Computed values

CuScSnS3 in #62 by r²SCAN shifted to the HSE06 gap -> computed onset energy in excess of the band gap Eg 0.13 eV, threshold energy for direct absorption of 10 per micrometer 2.80 eV, direct absorption coefficient at 589 nm 0.00 per μm, ideal PCE at 0.5 μm absorber thickness (direct transitions only) 11.5 %
Ba2CaBi2 in #164 by r²SCAN+rVV10 shifted to the HSE06 gap -> computed onset energy in excess of the band gap Eg 0.66 eV, threshold energy for direct absorption of 10 per micrometer 1.38 eV, direct absorption coefficient at 589 nm 27 per μm, ideal PCE at 0.5 μm absorber thickness (direct transitions only) 9.1 %
ordered In0.25Ga0.75Se in #186 by r²SCAN+rVV10 shifted to the HSE06 gap -> computed onset energy in excess of the band gap Eg 0.19 eV, threshold energy for direct absorption of 10 per micrometer 3.40 eV, direct absorption coefficient at 589 nm 1.6 per μm, ideal PCE at 0.5 μm absorber thickness (direct transitions only) 23.5 %
Cs3V2Br9 in #194 by r²SCAN+U+rVV10 shifted to the HSE06 gap -> computed onset energy in excess of the band gap Eg 0.28 eV, threshold energy for direct absorption of 10 per micrometer 3.37 eV, direct absorption coefficient at 589 nm 0.00 per μm, ideal PCE at 0.5 μm absorber thickness (direct transitions only) 9.9 %